Simulation summary

In5LaRu in P4/mmm, neutral missing Ru atom, 28-atom cell, from the pure elements by PET-OMat-S (machine-learned potential) -> E_f 0.5 eV
Ba3Si4Zn4 in Immm, neutral Si-on-Zn antisite (4-fold site), 33-atom cell, from the pure elements by AM05 (remark: doubtful: it includes the strain energy of another functional's geometry) -> E_f 0.2 eV
Ba3Bi2Na3Sb in P31m, neutral Bi interstitial, 27-atom cell, from the pure elements by r²SCAN -> E_f 1.5 eV
AsB3N2 in P3m1, neutral B-on-As antisite (site 1 of 2), 48-atom cell, from the pure elements by AM05 (remark: doubtful: it includes the strain energy of another functional's geometry) -> E_f -2.8 eV